| Formula | System | Functional | Remark | Energy relative to the polar Pca21 phase [meV per formula unit] |
|---|---|---|---|---|
| monoclinic (P21/c) Hf0.5Zr0.5O2 with Al on 6.25% and Sc on 6.25% of cation sites and compensating vacancies on 3.12% of O sites | zero external stress, random alloy modelled by one Hf14Zr14Al2Sc2O62 SQS | DFT-LDA | not checked against measurements; a more distorted form of the stress-free polar phase is lower | -40.4 |
| Ce-substituted Hf0.25Zr0.75O2 with the tetragonal P42/nmc structure and an Ce cation fraction of 6.25% | zero external stress, random alloy modelled by one Zr23Hf7Ce2O64 SQS | r²SCAN+rVV10 | this method missed its lab check | 27.8 |
| antipolar orthorhombic (Pbca) HfO2 with Al on 3.12% of the cation sites and F on 1.56% of the anion sites | stress-free, one quasi-random Hf31AlO63F cell | r2SCAN meta-GGA | not checked against measurements | -5.0 |
| antipolar orthorhombic (Pbca) HfO2 with Co on 6.25% of the cation sites and compensating vacancies on 3.12% of the O sites | stress-free, one quasi-random Hf30Co2O62 cell | r2SCAN meta-GGA | not checked against measurements | -13.0 |
| Hf0.5Zr0.5O2:Gd,Si (antipolar Pbca, Gd = 6.25% of cations, Si = 3.12% of cations, compensating V_O = 1.56% of O sites) | zero external stress, random alloy modelled by one Zr15Hf14Gd2SiO63 SQS | DFT-LDA | not checked against measurements | -6.8 |
| Pb-doped Pbcn HfO2 (6.25 cat.% Pb) with compensating O vacancies on 3.12% of O sites | zero external stress, random alloy modelled by one Hf30Pb2O62 SQS | DFT (PBEsol) | not checked against measurements | 71.6 |
| tetragonal polymorph of ZrO2 (P42/nmc) with 6.25% of its cation sites taken by Sc and 6.25% by Ta | zero external stress, random alloy modelled by one Zr28Sc2Ta2O64 SQS | r²SCAN+rVV10 | this method missed its lab check | 33.3 |
| P21/c ZrO2 with 9.38% of the cations replaced by Ce | zero external stress, random alloy modelled by one Zr29Ce3O64 SQS | HSE06 on r²SCAN+rVV10 geometries | not checked against measurements | -43.4 |